formula, case, method, remark, ¹¹⁵In nuclear quadrupole coupling constant (C_Q) [MHz]
a-InGaZnO₄ (cooling rate 270 K/ps), "In atom (bonded to 6 O at 2.13 to 2.34 Å), quenched structure 1, no defects", HSE06 on r2SCAN geometries, "such values missed their lab check, which had only other elements; a learned potential made the glass; the sign means little, as η is near 1", -77
amorphous In2O3, "In atom (bonded to 5 O; 3.99 Å from the defect) (the higher in coupling of 2 such) at an O vacancy (charge 0; the missing O was bonded to 4 In; nearest metals In at 2.0 Å, In at 2.0 Å, In at 2.4 Å, In at 2.7 Å and In at 4.0 Å)", LAK on r2SCAN geometries, "such values missed their lab check, which had only other elements; a learned potential made the glass; it may ionize in a larger cell; the sign means little, as η is near 1", -159